Task: estimate the r²SCAN result for AuSbTe in C2/c.
Answer: calculated bandgap energy 0.5 eV

Q: What does HSE06 give for VTa2W3 in P4/mmm?
A: The calculated bandgap energy is 0.0 eV.

Task: estimate the HSE06 result for LiHg$_2$BSe$_4$ in I$\bar{4}$ (+1.5% equibiaxial strain in (001)).
Answer: calculated bandgap energy 1.5 eV

Task: estimate the r²SCAN result for YIrNiP$_2$ in I$\bar{4}$m2.
Answer: calculated bandgap energy 0.0 eV

Q: What does HSE06 give for SrHfV$_2$O$_8$ in C2/m ([001] axis strained uniaxially by +1.5%)?
A: The calculated bandgap energy is 4.6 eV.

Task: estimate the HSE06 result for NaBO$_2$ in I$\bar{4}$2d.
Answer: calculated bandgap energy 8.2 eV

Task: estimate the r²SCAN result for TiTaWAg in P4mm (on the lattice of TiTaWRu).
Answer: calculated bandgap energy 0.0 eV

Q: What does HSE06 give for HfReSi in P-62m?
A: The calculated bandgap energy is 0.0 eV.

Q: What does GW (G0W0 from PBE) give for CaPbSeO$_6$ in P312?
A: The calculated bandgap energy is 3.0 eV.

Q: What does vdW-DF3-opt1 give for Sc$_2$RuIr in Fm$\bar{3}$m?
A: The calculated bandgap energy is 0.0 eV.

Task: estimate the HSE06 result for CdSn4S5 in I4.
Answer: calculated bandgap energy 0.5 eV

Q: What does LDA give for HfTiMoCu in P4mm?
A: The calculated bandgap energy is 0.0 eV.

Task: estimate the HSEsol result for CaBe$_5$As$_4$ in P$\bar{3}$m1.
Answer: calculated bandgap energy 0.9 eV

Task: estimate the r2SCAN-L result for TaMo$_2$CN$_2$ in Cm.
Answer: calculated bandgap energy 0.0 eV

Q: What does HSE06 give for Ba$_2$Al$_3$Si in P$\bar{6}$m2 (at the lattice parameters of Ba$_2$Ga$_3$Si)?
A: The calculated bandgap energy is 0.0 eV.

Experimentally, CrSi2 (P6222) has a band gap of 0.35 eV (C40, thermal gap, resistivity and Hall effect).
Task: estimate the B3LYP result for hexagonal CrSi$_2$.
Answer: calculated bandgap energy 1.7 eV

Q: What does HSE12 give for W2Ru in P4/mmm (on the lattice of Ta2Ru)?
A: The calculated bandgap energy is 0.0 eV.

Task: estimate the HSE06 result for Ta$_2$NbSi$_3$C$_6$ in P3m1.
Answer: calculated bandgap energy 0.0 eV

Task: estimate the r²SCAN result for Ga4PAsSb2 in Pmm2 (-1.5% uniaxial strain along [010]).
Answer: calculated bandgap energy 0.3 eV

Task: estimate the HSE06 result for In$_5$N$_4$P in R3m (at 5 GPa).
Answer: calculated bandgap energy 0.0 eV

As measured, unstrained SrAg2SiS4 (tetragonal, I-42m) has a band gap of 2.08 eV.
Task: estimate the PBEsol result for SrAg$_2$SiS$_4$ in I222 (at the lattice parameters of BaAg$_2$SiS$_4$).
Answer: calculated bandgap energy 0.7 eV

Q: What does rVV10 give for Ti$_3$MoSi$_2$ in Fmm2?
A: The calculated bandgap energy is 0.0 eV.

Q: What does GW (G0W0 from r2SCAN) give for InHCl in I4/mmm (at 2 GPa)?
A: The calculated bandgap energy is 4.2 eV.

Task: estimate the r²SCAN result for Sn$_3$S in R$\bar{3}$c.
Answer: calculated bandgap energy 0.0 eV

Task: estimate the HSE12s result for La$_2$InGa$_3$Al$_4$ in Amm2 ([001] axis strained uniaxially by +0.8%).
Answer: calculated bandgap energy 0.0 eV

Measurements on unstrained AuIn2 (Fm-3m) find a band gap of 0 eV (a metal, no gap).
Q: What does PBEsol+D3 give for blue gold (AuIn$_2$) ([110] axis strained uniaxially by +1.5%)?
A: The calculated bandgap energy is 0.0 eV.

Q: What does HSE06 give for ReSn2S2Se4 in #156?
A: The calculated bandgap energy is 0.0 eV.

Q: What does HISS give for Ir$_5$Co$_3$ in P4/mmm (remark: doubtful: the cell isn't fully relaxed)?
A: The calculated bandgap energy is 0.0 eV.

Task: estimate the evGW@r2SCAN result for Ag$_2$ZnSiS$_2$TeSe in P1.
Answer: calculated bandgap energy 1.8 eV

Task: estimate the WC result for Y$_3$ScC$_2$Te$_2$ in P3m1 (at the lattice parameters of Y$_3$ScC$_2$Se$_2$).
Answer: calculated bandgap energy 0.0 eV

Task: estimate the HSE06 result for BaLa$_2$O$_4$ in Fd$\bar{3}$m.
Answer: calculated bandgap energy 4.9 eV

Task: estimate the r2SCAN+D4 result for ordered Rb0.25K0.75CuO in Imm2.
Answer: calculated bandgap energy 1.3 eV